bare tungsten(110), (1-ethyl-1,4-cyclohexadiene)(ethylbenzene)ruthenium adsorbed, surface cell area 1.13 nm², p = 10 Pa | transition-state theory on r²SCAN+rVV10 (remark: crowded by its periodic images; the adsorbed molecule has a nearly broken bond) | log10 of the fractional coverage of physisorbed or chemisorbed intact molecules in equilibrium with the gas at 250 °C, not counting reactions: 0.0
amorphous Si$_3$N$_4$ surface with 4.3 NH$_2$ nm⁻² and 4.3 NH nm⁻², methoxo(methyl)bis(methylcyclopentadienyl)hafnium adsorbed on a full inhibitor layer of acetylacetone (enol) (bound by Hacac + NH2* → C5H7O2* + NH3; 3.4 per nm²), surface cell area 1.16 nm², p = 10 Pa | transition-state theory on ωB97M-V//r²SCAN+rVV10 (remark: not checked against measurements; one patch of a glass that a learned potential made; the slab has a lower form; with estimated vibrations) | log10 of the fractional coverage of physisorbed or chemisorbed intact molecules in equilibrium with the gas at 250 °C, not counting reactions: -6.9
OH-terminated amorphous SiO$_2$ (4.1 OH nm⁻²), MoCl5 adsorbed on a full inhibitor layer of 2,2,6,6-tetramethyl-3,5-heptanedione (enol) (bound by Hthd + OH* → C11H19O2* + H2O; 1.4 per nm²), surface cell area 1.45 nm², p = 10 Pa | transition-state theory on r²SCAN+rVV10 (remark: not checked against measurements; one patch of a glass that a learned potential made; the reference layer relaxed to a lower form; the slab has a lower form; with estimated vibrations) | log10 of the fractional coverage of physisorbed or chemisorbed intact molecules in equilibrium with the gas at 400 °C, not counting reactions: -8.6
bare ruthenium(0001), (cyclopentadienyl)tris(dimethylamido)hafnium adsorbed on a full inhibitor layer of (dimethylamino)trimethylsilane (bound by SiMe3(NMe2) → SiC5H14N* + ½ H2; 1.9 per nm²), surface cell area 1.57 nm², p = 10 Pa | transition-state theory on optB88-vdW//r²SCAN+rVV10 (remark: not checked against measurements; with estimated vibrations) | log10 of the fractional coverage of physisorbed or chemisorbed intact molecules in equilibrium with the gas at 250 °C, not counting reactions: -10.8
bare molybdenum(110), MoO2Cl2 adsorbed on a full inhibitor layer of CF3COOH (bound by CF3COOH → C2OF3* + O* + ½ H2; 3.9 per nm²), less one molecule per cell,, surface cell area 1.54 nm², p = 10 Pa | transition-state theory on optB88-vdW//r²SCAN+rVV10 (remark: not checked against measurements; with estimated vibrations) | log10 of the fractional coverage of physisorbed or chemisorbed intact molecules in equilibrium with the gas at 400 °C, not counting reactions: -0.4
bare copper(111), Hf(NO3)4 adsorbed on a full inhibitor layer of aniline (bound by aniline → C6H6N* + ½ H2; 5.4 per nm²), less one molecule per cell,, surface cell area 1.48 nm², p = 10 Pa | transition-state theory on rev-vdW-DF2//r²SCAN+rVV10 (remark: not checked against measurements; with estimated vibrations) | log10 of the fractional coverage of physisorbed or chemisorbed intact molecules in equilibrium with the gas at 250 °C, not counting reactions: -10.4
OH-terminated amorphous Al$_2$O$_3$ (7.2 OH nm⁻²), tris(dimethylamino)(methyl)silane adsorbed, surface cell area 1.11 nm², p = 10 Pa | transition-state theory on r²SCAN+rVV10 (remark: not checked against measurements; one patch of a glass that a learned potential made; the slab has a lower form) | log10 of the fractional coverage of physisorbed or chemisorbed intact molecules in equilibrium with the gas at 250 °C, not counting reactions: -7.4
clean (100) surface of TiN, HfCl4 adsorbed on a full inhibitor layer of 3-hexyne (bound by hexyne → C6H9* + ½ H2; 2.8 per nm²), less one molecule per cell,, surface cell area 1.78 nm², p = 10 Pa | transition-state theory on rev-vdW-DF2//r²SCAN+rVV10 (remark: not checked against measurements; its electronic state is in doubt; with estimated vibrations) | log10 of the fractional coverage of physisorbed or chemisorbed intact molecules in equilibrium with the gas at 250 °C, not counting reactions: 0.0
OH-terminated amorphous HfO$_2$ (6.7 OH nm⁻²), butanethiol adsorbed, surface cell area 1.19 nm², p = 10 Pa | transition-state theory on optB88-vdW//r²SCAN+rVV10 (remark: not checked against measurements; one patch of a glass that a learned potential made) | log10 of the fractional coverage of physisorbed or chemisorbed intact molecules in equilibrium with the gas at 250 °C, not counting reactions: -3.3
Cu$_2$O(100) with bridging OH at an areal density of 5.6/nm², standing in for copper's native oxide, HfCl4 adsorbed on a full inhibitor layer of acetic acid (bound by AcOH + OH* → C2H3O2* + H2O; 5.6 per nm²), surface cell area 1.43 nm², p = 10 Pa | transition-state theory on rev-vdW-DF2//r²SCAN+rVV10 (remark: not checked against measurements; with estimated vibrations) | log10 of the fractional coverage of physisorbed or chemisorbed intact molecules in equilibrium with the gas at 250 °C, not counting reactions: -0.3